Relaxed structures from a DFT study of N on O's site near the interface of amorphous Al2O3 on amorphous InGaZn4O7

They can include metastable forms and reference structures, such as a clean host or a free molecule. Learned potentials proposed many of the starting structures, and made any amorphous part.

A periodic cell (Al104Ga22In22NO309Zn88, charge +4, net moment 1 μB), relaxed in HSE06:
546
Lattice="11 11 0 -11 11 0 0 0 25.5228" pbc="T T T"
Zn 3.543 4.342 0.03
Al 3.631 12.336 0.03
Zn 3.582 15.382 0.04
Zn 0.559 1.337 0.139
O -2.432 7.766 0.172
Zn 0.566 12.335 0.158
O -5.526 14.793 0.158
O 5.524 14.891 0.155
O -2.407 18.777 0.227
Al -0.317 4.574 0.294
Zn 2.297 6.941 0.3
Al -0.279 15.582 0.339
Zn 2.303 17.924 0.275
Zn -0.474 7.892 0.421
Zn -5.906 8.653 0.354
Zn 5.103 8.657 0.403
Zn -0.447 18.896 0.427
Ga -4.355 11.504 0.5
Ga 6.666 11.51 0.494
In -3.423 5.848 0.644
O -3.986 9.738 0.563
O 7.032 9.746 0.596
O -7.802 8.814 0.748
In -3.378 16.853 0.686
O 3.202 8.822 0.772
O 3.003 5.598 1.401
O -4.985 7.221 1.41
O 6.018 7.218 1.447
Zn -2.393 13.336 1.378
Zn 8.633 13.319 1.391
O 2.998 16.608 1.424
O 3.973 12.845 1.692
O -7.074 12.865 1.661
O -0.565 1.55 1.789
O -0.576 12.585 1.794
O -3.229 3.997 2.033
O -3.25 15.008 2.049
O -0.151 4.457 2.08
O 0.842 7.597 2.115
In -3.274 8.468 2.105
In 7.715 8.462 2.148
O -4.135 12.377 2.103
O 6.879 12.371 2.102
O -0.131 15.487 2.121
O 0.833 18.61 2.1
In -5.296 14.195 2.246
In 5.736 14.212 2.218
Zn -6.546 6.559 2.346
Zn 4.46 6.523 2.366
Zn 1.333 5.687 2.493
Zn 1.352 16.73 2.545
O -2.348 6.61 2.566
Zn -8.657 8.876 2.563
Zn 2.34 8.885 2.575
O -2.345 17.603 2.601
Zn -0.373 10.911 2.693
Zn 10.653 10.89 2.74
O -1.486 9.366 2.955
O -9.348 10.675 2.995
O 1.647 10.696 2.989
Ga -7.961 11.953 3.003
Ga 3.05 11.962 3.022
O -1.513 20.36 2.989
Zn 0.32 2.788 3.123
Zn 0.318 13.803 3.15
O 4.849 4.87 3.296
O 4.901 15.911 3.26
Zn -0.557 7.682 3.511
Zn -0.55 18.678 3.511
In -2.1 4.829 3.618
O -7.221 7.926 3.611
O 3.771 7.918 3.617
O -4.06 9.6 3.642
In -2.087 15.82 3.642
O 6.902 9.578 3.69
O 2.154 2.418 3.785
O -6.619 11.024 3.834
Zn 6.27 11.649 3.818
Zn -4.7 11.659 3.849
O 2.167 13.431 3.798
O 4.355 10.994 3.894
O 5.483 13.561 4.297
O 1.903 5.421 4.385
Zn -5.763 9 4.42
O -5.476 13.543 4.365
O 1.946 16.47 4.429
Zn 5.218 8.976 4.486
In 3.454 14.89 4.514
In 3.421 3.837 4.601
Ga -2.386 10.028 4.595
Ga 8.611 10.018 4.621
O -0.841 3.391 4.651
O -0.774 11.21 4.739
O -0.808 14.427 4.679
Zn -5.253 5.785 4.78
O 10.254 11.162 4.755
Zn -5.269 16.705 4.824
O 0.922 19.397 4.847
O 0.933 8.44 4.883
Zn 0.999 10.421 4.936
O -1.082 6.334 5.015
Zn 2.542 7.219 4.971
Zn -9.938 10.352 5.003
O -1.08 17.356 5.051
Zn 2.611 18.316 5.078
O -3.46 5.02 5.276
O 7.617 11.453 5.334
O -3.451 16.028 5.283
O -3.361 11.427 5.39
O -4.652 7.401 5.562
O 6.304 7.382 5.551
In 0.333 4.829 5.684
Zn -6.768 11.509 5.714
Zn 4.157 11.519 5.742
In 0.368 15.858 5.719
O -2.077 8.665 5.805
Ga -2.884 6.887 5.896
Zn 9.379 12.554 5.863
Ga -2.897 17.867 5.891
O -2.126 19.68 5.879
Zn -1.612 12.536 5.967
O 4.615 15.678 6.012
O 4.59 4.639 6.07
In 6.39 14.259 6.101
O -5.987 9.752 6.209
O -8.627 11.166 6.172
O 2.298 11.178 6.19
In -4.576 14.219 6.186
O 4.872 9.7 6.37
O 1.716 3.526 6.594
In -0.26 7.986 6.568
In -0.245 18.986 6.552
O 1.714 14.585 6.704
O 3.172 7.557 6.782
Zn 1.438 1.599 6.933
Zn -4.415 10.79 6.922
Zn 6.519 10.867 6.856
O 5.285 12.514 6.921
O 3.258 18.669 6.862
Zn 2.671 9.423 7.009
O -5.657 12.459 7.034
Zn 1.491 12.668 7.05
Zn 5.154 7.93 7.146
O 8.165 13.544 7.07
Zn -5.658 8.142 7.222
O -2.812 13.487 7.176
O 0.479 6.152 7.368
Zn -8.176 9.578 7.423
O 0.5 17.176 7.416
O -0.36 1.364 7.545
O -0.317 12.424 7.643
O -2.357 6.907 7.732
O 0.842 9.249 7.742
O -2.372 17.891 7.729
O 0.823 20.296 7.676
Zn 4.521 16.239 7.85
Zn 4.612 5.064 7.974
Zn 2.191 6.785 8.244
O 5.887 14.833 8.243
O -4.8 15.029 8.184
Zn 2.198 17.888 8.265
Zn -1.279 2.824 8.444
Ga 1.857 3.763 8.428
O -5.451 6.729 8.534
O 5.552 6.708 8.54
O -4.27 9.608 8.45
O 7.046 10.21 8.534
Zn 4.469 13.321 8.484
Ga 1.83 14.881 8.541
Zn 0.079 10.782 8.623
Zn -6.799 12.219 8.593
Zn -1.331 13.868 8.593
Zn 0.082 21.774 8.635
Zn 7.116 13.339 8.709
Zn -3.836 5.685 8.824
Zn -0.921 5.759 8.811
Zn -4.04 13.379 8.812
Zn -3.767 16.657 8.813
In 8.249 8.612 8.916
O -8.54 13.079 8.856
O 2.591 13.186 8.871
Zn -0.832 16.763 8.925
O 2.986 5.046 9.038
O -7.177 10.33 8.956
O 3.018 16.14 9.096
O 0.22 3.975 9.239
O -2.412 4.459 9.169
In -2.694 8.504 9.193
O 0.267 15.012 9.444
O -2.304 15.537 9.4
O -1.498 10.148 9.672
O 9.532 10.064 9.708
O 4.525 9.151 9.833
O 5.682 12.544 9.875
O 2.317 7.503 9.972
O -5.361 12.474 9.971
O 2.485 18.679 9.952
Zn -5.323 10.276 10.09
Zn 5.733 10.567 10.055
O 8.604 13.045 10.087
O -2.486 13.103 10.126
O -0.723 7.12 10.193
O 1.263 10.927 10.232
Zn 5.539 7.589 10.321
O -9.872 10.947 10.296
O -0.474 18.101 10.267
O -3.545 7.086 10.443
Zn -5.553 7.313 10.4
O -3.493 18.322 10.354
In 2.734 9.47 10.734
In -8.155 9.621 10.721
Ga 8.49 11.295 10.669
Ga -2.456 11.399 10.779
Ga -2.669 3.756 10.898
Zn 3.149 5.035 11.043
Ga 0.892 7.155 11.029
In -8.868 12.655 10.964
In 2.213 12.667 10.97
Ga -2.677 14.794 11.136
Ga 1.136 18.259 11.093
Zn 0.152 4.169 11.188
Zn 3.411 16.143 11.189
O -6.226 8.891 11.274
Zn -0.296 9.881 11.33
O -3.811 10.38 11.334
Ga 5.416 13.54 11.388
Ga -5.662 13.572 11.418
O -7.402 14.192 11.418
O 3.703 14.197 11.397
O 6.616 14.914 11.431
O -4.501 15.048 11.436
Zn 0.253 15.485 11.423
Zn -0.266 20.886 11.355
O 7.076 10.494 11.451
O 3.649 11.212 11.636
Zn -2.007 18.085 11.598
O -1.54 4.884 11.765
Zn -2.108 6.923 11.791
O -6.116 6.163 11.946
O -7.559 11.328 11.882
O -1.544 16.089 11.922
O 1.303 5.55 11.952
O 1.14 8.727 11.956
O 0.666 13.663 12.043
O 1.213 19.826 12.042
O 0.59 2.527 12.072
O 5.208 6.737 12.107
O -1.214 11.375 12.145
O 1.668 16.761 12.102
O 9.564 11.276 12.202
N 3.947 6.301 12.321
O -1.594 8.64 12.613
O -1.538 19.65 12.675
Zn -4.612 5.358 12.8
Ga -0.854 12.96 12.939
O -2.534 13.718 12.86
Zn -4.449 16.462 12.865
Ga -0.841 1.767 13.017
Zn -6.255 7.898 12.998
Zn -3.248 9.595 13.005
Zn 7.991 9.833 13.045
O -5.349 12.665 13.105
O 5.641 12.709 13.136
O -2.387 2.797 13.229
O 3.278 6.958 13.219
Al 4.134 11.63 13.252
Al -6.852 11.604 13.44
O -3.008 6.198 13.621
Zn 0.064 8.662 13.661
Zn 0.109 19.676 13.718
Zn -1.759 4.722 13.758
Al 1.298 5.492 13.781
O -3.095 17.416 13.843
O 2.972 12.741 13.854
Zn -1.36 16.595 13.881
O 3.031 18.614 13.9
Zn 1.483 13.991 13.975
Al 2.045 17.132 14.039
O -4.602 8.341 14.117
Ga -3.885 13.427 14.075
Zn 4.29 14.227 14.075
Ga 7.108 13.434 14.22
O 2.839 15.521 14.208
Zn 1.54 2.587 14.349
O 0.011 4.258 14.336
O 0.446 6.928 14.33
O -7.741 12.765 14.326
Zn -6.732 14.404 14.345
O -4.781 15.107 14.335
O 2.637 4.516 14.403
O -6.724 10.055 14.364
O 6.206 15.088 14.351
O -0.165 15.223 14.356
O 0.313 17.855 14.363
O 0.056 1.327 14.496
O 5.823 8.236 14.464
O 1.069 10.089 14.455
O 4.126 10.378 14.462
O -3.72 10.656 14.62
O -0.182 12.736 14.584
O 7.185 10.471 14.684
O -9.707 9.786 14.827
Al -3.346 7.339 14.974
Zn 4.11 7.482 15.014
Al -8.121 9.011 14.966
Al 7.247 7.391 15.194
Al -5.166 9.796 15.253
Al 5.643 9.796 15.366
Al 2.579 10.308 15.376
Al 0.197 11.293 15.368
Al -10.685 11.039 15.623
O -1.872 8.044 15.758
O 7.768 12.804 15.844
O -3.228 12.953 15.775
Al -0.142 6.852 16.005
O 9.693 10.357 15.957
Al -2.927 11.254 16.037
Al -0.137 14.802 16.037
Al 5.941 15.82 16.027
O 4.43 16.688 16.029
O 1.996 17.036 16.023
O -1.237 10.675 16.149
Al 8.077 11.084 16.058
O 4.569 14.14 16.098
Al 3.058 15.434 16.128
Al -4.809 15.591 16.111
Al -0.093 4.194 16.197
O 3.732 6.072 16.208
O 1.598 14.274 16.192
Al 0.398 17.709 16.152
O -2.322 18.817 16.162
O 1.529 3.176 16.294
Al 2.573 4.679 16.296
O -1.375 5.58 16.28
O -4.08 6.417 16.278
O 2.978 8.889 16.293
O -6.16 14.406 16.298
O -4.603 17.316 16.32
O 1.603 11.525 16.402
O 1.043 5.592 16.473
O -7.83 8.469 16.602
O 5.379 11.157 16.649
O -5.586 11.264 16.563
O -4.661 8.942 16.715
O -0.683 16.454 16.707
O 6.165 8.838 16.845
O -3.276 15.235 16.926
O -3.7 4.135 16.958
O 0.333 8.286 17.03
Al -1.225 9.117 16.992
Al -1.331 19.927 17.034
O -10.127 11.554 17.121
O 0.323 19.231 17.051
O -1.071 3.117 17.159
Al 4.964 12.791 17.179
Al -6.067 12.869 17.192
O -0.999 13.853 17.196
Al 1.836 13.003 17.398
Al 3.496 17.495 17.387
Al -2.66 5.455 17.479
Al -2.88 13.585 17.523
Al 8.063 13.616 17.495
Al 1.635 1.994 17.586
Al 1.955 8.679 17.726
Al -2.17 16.386 17.669
Al -4.622 7.537 17.843
O 7.754 10.849 17.785
O -3.255 11.005 17.77
Al 3.666 6.199 17.935
Al 6.46 7.395 17.931
O -7.663 12.561 17.945
O 3.141 15.69 17.92
Al 1.92 19.687 17.856
Al -4.921 10.298 17.992
O 3.411 12.519 17.993
O 3.067 4.576 18.083
Al 6.101 10.167 18.092
O -4.682 13.445 18.233
O 6.257 13.321 18.273
O -6.013 6.617 18.443
O -3.292 6.66 18.632
O 2.56 7.318 18.623
O -3.136 17.517 18.599
O 2.367 18.173 18.588
O 5.185 6.398 18.694
O -1.492 9.444 18.696
O -1.448 20.418 18.732
O 2.128 10.111 18.754
O 1.192 13.798 18.832
O -8.742 10.058 18.858
O 8.935 12.854 18.918
O 1.117 2.913 19.001
Al -0.774 3.145 19.037
O -1.916 4.593 19.015
O -2.086 12.884 19.039
O -5.053 8.883 19.09
Al -0.646 14.015 19.088
O 6.079 8.736 19.216
Al 8.991 11.115 19.244
O -1.685 15.525 19.171
Al -2.041 11.134 19.27
O -5.86 11.232 19.328
Al 3.356 11.304 19.279
Al -7.634 11.371 19.269
O 5.105 11.052 19.39
Al 2.582 15.149 19.473
Al 2.521 4.082 19.697
Al -5.138 14.068 19.793
Al 5.774 14.092 19.762
O 1.159 5.357 20.04
O 1.181 16.207 20.034
O -4.55 4.698 20.05
Al -2.826 5.639 20.142
Al -5.8 5.939 20.064
O 0.763 8.411 20.143
Al -0.968 8.481 20.064
O 3.973 14.087 20.119
Al -0.957 19.488 20.12
O -6.947 14.062 20.185
O -4.412 15.63 20.208
Al -2.719 16.561 20.218
O 0.768 19.412 20.157
Al 2.024 7.013 20.343
O -0.306 11.241 20.264
O 10.701 11.264 20.297
Al 2.049 17.924 20.314
Al 5.312 5.83 20.35
Al 1.178 10.147 20.42
Al -9.793 10.155 20.442
O -1.596 6.955 20.461
O -1.625 17.975 20.515
Al -5.967 8.629 20.577
O -3.214 10.804 20.57
O 7.801 10.86 20.576
O 3.585 16.566 20.619
O 3.617 5.546 20.681
Al 5.102 8.595 20.669
O -8.514 11.422 20.803
O 2.478 11.357 20.805
O -0.531 3.11 20.906
Al -4.859 11.314 20.886
Al 6.138 11.335 20.927
O -0.344 13.971 20.916
O -7.686 8.306 20.956
O 3.354 8.315 20.999
O -5.133 7.159 21.178
O -4.974 13.039 21.213
O 5.917 13.06 21.181
O 5.905 7.13 21.349
Al 0.493 4.462 21.386
Al 0.633 15.331 21.43
Al -0.257 1.5 21.628
O -1.47 9.166 21.63
O -5.707 9.977 21.651
O 5.341 9.961 21.717
Al -0.217 12.394 21.694
O -1.476 20.179 21.678
O 2.118 3.824 21.943
Al -6.596 13.58 21.901
Al 4.257 13.628 21.87
O -2.659 5.574 22.009
O 1.842 6.654 22.137
O 2.244 14.731 22.061
O -2.583 16.531 22.077
O 1.837 17.591 22.112
Al -1.964 7.307 22.177
Al -2.566 10.468 22.234
Al 8.457 10.524 22.242
Al -1.967 18.285 22.237
O -10.014 10.054 22.377
O 0.943 10.079 22.367
Al 3.264 5.331 22.524
O -1.748 12.125 22.52
O 9.263 12.17 22.532
Al 3.31 16.327 22.502
Al -8.634 11.321 22.585
Al 2.369 11.298 22.598
Al -8.02 8.061 22.721
Al 2.993 8.06 22.769
O -6.999 12.124 22.791
O 3.973 12.133 22.786
O -6.266 15.074 22.833
O 4.731 15.085 22.818
O 1.083 1.639 22.871
O -0.25 4.864 22.947
O -3.357 7.952 22.994
O -4.139 11.281 23
O 6.865 11.334 22.996
O 1.096 12.599 22.957
O -0.175 15.769 22.962
O -6.778 6.828 23.142
Al -5.011 7.219 23.071
O 7.665 7.886 23.116
O 4.206 6.809 23.224
Al 5.987 7.212 23.207
Al -2.073 4.617 23.329
O -0.567 7.5 23.282
O -0.543 18.482 23.287
Al -0.365 9.304 23.39
Al -5.919 10.534 23.389
Al 5.085 10.556 23.413
O -3.428 14.37 23.427
O 7.556 14.399 23.39
Al -2.005 15.552 23.374
Al -0.359 20.3 23.377
O -7.717 9.828 23.472
O 3.265 9.834 23.498
Al -3.093 12.642 23.541
Al 7.912 12.687 23.54
Al 0.805 6.361 23.645
Al 0.831 17.34 23.637
Al 1.624 3.262 23.704
Al 1.669 14.262 23.778
O -2.007 9.942 23.893
O 8.994 9.965 23.907
Al -4.943 15.194 24.045
Al 6.051 15.228 23.995
O 2.254 5.065 24.058
O -5.231 8.858 24.083
O 5.768 8.869 24.13
O 2.308 16.094 24.088
O -4.453 5.888 24.208
O 1.922 7.873 24.212
O 1.94 18.861 24.178
O -4.475 16.853 24.306
Al -3.288 8.894 24.545
Al 7.749 8.905 24.594
O -8.011 13.719 24.701
O 3.034 13.73 24.767
O 0.37 3.157 25.036
Al -8.871 9.559 24.973
Al 2.122 9.568 25.011
O -1.931 4.763 25.108
O 0.306 9.54 25.103
O -5.948 11.392 25.084
O 5.062 11.399 25.094
O 0.419 14.165 25.099
O -1.895 15.735 25.145
O 0.316 20.526 25.086
O -2.979 12.463 25.265
O 8.018 12.497 25.262
O 0.364 6.145 25.421
O -8.821 11.315 25.446
O 0.379 17.143 25.416
O 2.189 11.311 25.513
Al -7.379 12.347 25.515
